We ran DFT (r2SCAN) on half-Heusler SnAuSc (space group F-43m, No. 216) (uniaxial [001] strain of -2%) and found that its density is 8.901 g/cm³, its mean distance to the nearest neighbour is 2.796 Å, its shortest distance from Au to its first shell of neighbours is 2.796 Å, its longest distance from Au to its first shell of neighbours is 2.796 Å and its mean transverse strain is 0.683 %.
We ran DFT (r2SCAN) on cubic La2InGe (lanthanum indium germanide) (space group Fm-3m, No. 225) and found that its density is 6.711 g/cm³, its mean distance to the nearest neighbour is 3.344 Å, its lattice constant a is 7.722 Å and its mean distance from the Ge site to its 8 nearest neighbours is 3.344 Å.
We ran DFT (r2SCAN) on monoclinic Lu6P3TeSe2 (space group C2/m, No. 12) and found that its density is 8.809 g/cm³, its mean distance to the nearest neighbour is 2.738 Å, its lattice constant a is 6.850 Å, its lattice constant b is 11.86 Å, its lattice constant c is 7.009 Å and its β of the conventional cell is 109.0 °.
When trigonal HfSeTe (space group P-3m1, No. 164) is calculated with rVV10, the density is 7.514 g/cm³, the mean distance to the nearest neighbour is 2.812 Å, the lattice constant a is 3.877 Å, the lattice constant c is 13.07 Å and the mean distance from the Hf site to its 6 nearest neighbours is 2.812 Å.